DFT results

rutile TiO2 with 1 Mg substituting for Ti and 1 Mg interstitial per 16 formula units, lowest arrangement found, stress-free, space group Cm, the ideal rutile cell's axes a ≤ b, single domain at 0 K and fixed strain / r2SCAN+rVV10 with PBEsol's Born charges and ε∞ (remark: this method missed its lab check; the rutile cell can't hold a distortion that may lower it; undoped rutile TiO2 comes out much too soft) / large-signal permittivity along c over ±1 MV/cm: 83.2 / polarization change ΔP along c under an applied field of 1 MV/cm: 7.28 μC/cm2 / volumetric capacitive energy density at 1 MV cm⁻¹ along c: 3.64 J/cm³
Al (aluminium) (Fm-3m), (111) cleavage through a layer of substitutional La on Al sites, 3.63 La per nm² or 1 per 4 primitive cells of the plane, neutral cell, cut between atomic planes 2.30 Å apart / DFT-r2SCAN (remark: not checked against measurements; the guests by themselves already part the crystal) / energy per unit cross-sectional area to cleave into two relaxed surfaces: 1.014 J m⁻²
supported Ru_4 cluster on a single layer of MoS2, unreacted with the surface / r2SCAN+rVV10 (remark: this method missed its lab check) / energy of the heaped or upright form less the flat-lying form: -1.02 eV
bare W(110) surface, reaction OctPO3H2 → C8H18O3P* + H* (by C-H scission; OctPO3H2 = octylphosphonic acid), 1.48 nm² cell / r2SCAN+rVV10 (remark: not checked against measurements) / ΔE, separated reactants → adsorbed products, annealed surface: -2.96 eV
the gas-phase dissociation CoCl2(PH3) → CoCl2 + PH3 / PBE0-D3(BJ)//ωB97X-D3(BJ) (remark: not checked against measurements) / bond dissociation energy at 0 K: 0.75 eV
amorphous 1:3:6 indium-gallium-zinc oxide, Zn atom (bonded to 4 O; 2.59 Å from the defect) at interstitial H (charge +1; as a hydroxyl; nearest metals Ga at 2.4 Å, Zn at 2.4 Å, Zn at 2.6 Å, Ga at 3.2 Å and Zn at 3.4 Å) / LAK on r2SCAN geometries (remark: such values missed their lab check; a learned potential made the glass; the sign means little, as η is near 1) / C_Q(⁶⁷Zn): 33.4 MHz
gas-phase dissociative ionization e⁻ + AlMe3(AsH3) → AlMe3⁺ + AsH3 + 2 e⁻ / PBE0-D3(BJ)//ωB97X-D3(BJ) (remark: not checked against measurements) / thermodynamic threshold (T = 0 K): 9.13 eV
the reaction Pt(CH3)3(Cp)* → Pt(cyclo[CCHCHCHCH])(CH3)3* + H* on Si-terminated PtSi(011) (axes b < a < c) / harmonic transition-state theory on rev-vdW-DF2 (remark: this method missed its lab check on barriers) / lg(k_fwd/s⁻¹) at 200 °C: 6.9 / lg(k_fwd/s⁻¹) at 300 °C: 7.9 / lg(k_fwd/s⁻¹) at 400 °C: 8.5 / log10 of the site-normalized backward rate constant in s⁻¹ at unit coverages, 300 °C: -5.4 / log₁₀ of the surface reaction probability per collision from the gas phase at 300 °C: -3.2